DFT results

amorphous 85Ta$_2$O$_5$–15La$_2$O$_3$ (mol%) was studied in r²SCAN+rVV10 (remark: a learned potential made the glass), where its Cahill-Pohl minimum thermal conductivity at 300 K equals 0.71 W/(m·K), its high-temperature limit of the Cahill-Pohl minimum thermal conductivity equals 0.75 W/(m·K), its longitudinal sound speed c$_L$ equals 3.83 km/s and its shear sound velocity equals 2.08 km/s.